Simulation summary

* Rh5AgIn4 (P4/mmm), (101) surface, 6.2 Å film: DFT-PBEsol near-Fermi-level density of states (DOS, window half-width ≈ 0.2 eV) 0.721 states/eV per atom
* Au$_{4}$Ga$_{2}$In (R$\bar{3}$m): hybrid DFT (HSE06) near-Fermi-level density of states (DOS, window half-width ≈ 0.2 eV) 0.334 states/eV per atom
* AuIn$_{2}$Pd (Fm$\bar{3}$m), (110)-oriented surface, 9.4 Å film: hybrid DFT (HSE06) (remark: doubtful) near-Fermi-level density of states (DOS, window half-width ≈ 0.2 eV) 0.329 states/eV per atom
* MnPt2Al (P4/mmm), (110) surface, 16.1 Å film: hybrid DFT (HSE06) (remark: not the ground state) near-Fermi-level density of states (DOS, window half-width ≈ 0.2 eV) 0.273 states/eV per atom, spin polarization near E$_{F}$ -9.29 %, largest local magnetic moment (spin contribution) 4.548 Bohr magnetons